Crystal	Symmetry	System	Method	Remark	Result
Ra₂FeTaO₆	No. 225	point defect Cl_O, 1-in-24 replacement	CAM-B3LYP	not the ground state	calculated E_LUMO − E_HOMO 2.697 eV; cell spin magnetic moment 19 Bohr magnetons; largest local spin magnetic moment μ_spin 4.137 Bohr magnetons
Ag₃SbS₂Se₂	No. 5	point defect As_S, 1-in-8 replacement	BLYP	-	calculated E_LUMO − E_HOMO 0.000 eV
In₂Al₄PSb₅	No. 1	neutral point defect P_Al (site 1 of 4), 24-atom supercell	WC	-	calculated E_LUMO − E_HOMO 0.000 eV
Li₂InGaTe₄	No. 82	neutral point defect Ga_Li (site 2 of 2), 40-atom supercell	HSE06	-	calculated E_LUMO − E_HOMO 1.228 eV
Rb₂N₃I	No. 127	point defect Ge_N (5-fold site), 1-in-12 replacement	r2SCAN0	-	calculated E_LUMO − E_HOMO 1.948 eV; cell spin magnetic moment 1 Bohr magnetons; largest local spin magnetic moment μ_spin 0.132 Bohr magnetons
stannite Cu₂CdGeTe₄	-	point defect Tl_Cd, 1-in-4 replacement	LDA	-	calculated E_LUMO − E_HOMO 0.000 eV
Si13C	Imm2	P substituting for Si (site 3 of 7), 7.69% P	HSE06	-	calculated E_LUMO − E_HOMO 0.000 eV
Bi₈Te₃	No. 12	point defect Sn_Bi (site 4 of 4), 1-in-24 replacement	HSE06	-	calculated E_LUMO − E_HOMO 0.000 eV
SrAs	P-6m2	Pb substituting for As, 6.25% Pb	AM05	-	calculated E_LUMO − E_HOMO 0.000 eV
pyrite-type PbO2	Pa-3	Te substituting for Pb, 1 in 8	HSE06	-	calculated E_LUMO − E_HOMO 0.000 eV
Ba₃Mg₂Cu₂Sb₄	No. 164	neutral point defect V_Cu, 44-atom supercell	HSE06	-	calculated E_LUMO − E_HOMO 0.000 eV
GaAlAsSb	No. 156	point defect Bi_Sb (next to 4 Ga), 1-in-9 replacement	PBE0	-	calculated E_LUMO − E_HOMO 0.957 eV
Hg3Se2Te	Pmm2	Al substituting for Hg (site 4 of 4), 1 in 12	mBEEF	-	calculated E_LUMO − E_HOMO 0.000 eV
HgGa2Po4	I-4	-	rev-vdW-DF2	-	calculated E_LUMO − E_HOMO 0.000 eV
MgScZrIr	F-43m	Ti substituting for Sc, 12.5% Ti	PBEsol	-	calculated E_LUMO − E_HOMO 0.000 eV
In₃Ga₅P₇Sb	No. 6	-	SG4	-	calculated E_LUMO − E_HOMO 0.000 eV
Mg3Nb6O11	P-3m1	W substituting for Mg (6-fold site), 1 in 6	HSE06	-	calculated E_LUMO − E_HOMO 0.181 eV; cell spin magnetic moment 2 Bohr magnetons; largest local spin magnetic moment μ_spin 1.153 Bohr magnetons
Hg5SeTe4	I-4	Au substituting for Hg (next to 4 Te), 1 in 15	HSE06	-	calculated E_LUMO − E_HOMO 0.000 eV
potassium hexafluoroiridate(IV)	No. 164	neutral point defect Heᵢ, 27-atom supercell	GW (G0W0@r2SCAN)	-	calculated E_LUMO − E_HOMO 3.256 eV
LiLa₂FeO₆	No. 148	point defect Br_Fe, 1-in-4 replacement	EV93	not the ground state	calculated E_LUMO − E_HOMO 0.255 eV
Mg2LaNbN4	Pmn21	Ce substituting for La, 1 in 4	HSE06	-	calculated E_LUMO − E_HOMO 1.959 eV; cell spin magnetic moment 1 Bohr magnetons; largest local spin magnetic moment μ_spin 0.961 Bohr magnetons
LaCoC₂	No. 9	point defect Ni_Co, 1-in-8 replacement	r2SCAN+rVV10	-	calculated E_LUMO − E_HOMO 0.000 eV
Ge₅Si₉C₂	No. 6	point defect Al_Si (site 4 of 9), 1-in-18 replacement	HSE06	-	calculated E_LUMO − E_HOMO 0.000 eV
Al₄PAs₃	No. 31	neutral point defect V_As (site 3 of 3), 32-atom supercell	HSE06	-	calculated E_LUMO − E_HOMO 0.000 eV